Calculated properties

| formula | space group | method | Co₂Cu₃–Ni₂Cu₃ mixing energy (Immm endmembers as reference) [meV per atom] |
|---|---|---|---|
| CoNiCu3 | Imm2 | SevenNet-0 (machine-learned potential) | 24.45 |